Q: What does DD-PBE0 on HSE06 geometries give for P on Si's site in HfSiO4 (I41/amd) (charge 0, spin 1/2, about C2 symmetry, nucleus: Hf with 8 O at 2.11 to 2.27 Å, 3.5 Å from the atom with the most spin, mean of 2 alike) (remark: this charge is never the stable one; the isotropic part lacks core polarization)?
A: The A_iso(¹⁷⁷Hf) is -6.54 MHz and the axial part (A∥ − A_iso)/2 of the ¹⁷⁷Hf hyperfine tensor is 0.31 MHz.

Q: What does r2SCAN on HSE06 geometries give for a Taᵢ center in monoclinic hafnium oxide (P2₁/c, monoclinic) (charge +2, spin 1/2, about C1 symmetry, nucleus: Hf with 7 O at 2.11 to 2.24 Å and 1 Ta at 2.76 Å, 2.76 Å from the atom with the most spin) (remark: hardly checked against measurements for such a metal; the isotropic part lacks core polarization)?
A: The A_iso(¹⁷⁷Hf) is 45.8 MHz and the axial part (A∥ − A_iso)/2 of the ¹⁷⁷Hf hyperfine tensor is 9.11 MHz.